DFT results

Ti3Rh [Pm-3n]; r2SCAN; theoretical density: 6.529 g/cm3; average nearest-neighbour interatomic distance: 2.576 Å; cell length a: 5.005 Å; average of the 14 shortest interatomic distances from the Ti site: 2.908 Å
TiVGe₂Si₂ [F222], in the TiNbGe₂Si₂ lattice; r2SCAN; density of states within about 0.2 eV of the Fermi energy: 0.378 states/eV per atom; isotropically averaged Drude plasma energy: 3.701 eV; direction-averaged ρλ: 19.95 10⁻¹⁶ Ω m²
MoCuAl4 [P4/mmm]; r2SCAN+SOC; density of states within about 0.2 eV of the Fermi energy: 0.447 states/eV per atom
NaICl [P1]; r2SCAN; transverse acoustic velocity v_T in polycrystalline form: 1.288 km/s; Debye characteristic temperature from elastic data: 134.5 K
InGaZnO₄ [R3m], uniaxial strain ε = +1.5% along [1-100]; PBEsol; mean atomic volume: 11.7 Å^3/atom
TaVMn [Imma]; rev-vdW-DF2+SOC; density of states within about 0.2 eV of the Fermi energy: 1.047 states/eV per atom
ZnSeO₄ [I4₁/a]; optB86b-vdW (remark: doubtful: it includes the strain energy of another functional's geometry); E_f: -0.95 eV/atom [measured: ZnSeO4 (phase not stated): formation enthalpy = -664.73 kJ/mol (298.15 K, solution calorimetry)]
ordered Cu₂Si₀.₅Ge₀.₅S₃ [Cm]; r2SCAN; mean atomic volume: 17.9 Å^3/atom
ordered YSi₁.₅Ge₀.₅ [C222₁]; r2SCAN; theoretical density: 4.677 g/cm3; average nearest-neighbour interatomic distance: 2.589 Å; cell length a: 5.590 Å; lattice parameter b: 15.20 Å; c-axis length: 5.593 Å; average nearest-neighbor distance around Si (CN = 3): 2.395 Å
ordered Ga₀.₂₅In₀.₇₅As₀.₅P₀.₂₅Sb₀.₂₅ [Pm]; HSE06; E_f: -0.27 eV/atom
HfRu₂Cd [P4/mmm]; PET-OMat-S (machine-learned potential); lowest q = 0 optical phonon frequency ν_opt (minus sign if imaginary): 77.90 1/cm
MgCd2Te3 [Cmc21], -2.25% uniaxial strain along [001], other dimensions held; PBEsol; strain energy per atom: 3.596 meV per atom; longitudinal stress in uniaxial tension (+) or compression (−): -1.526 GPa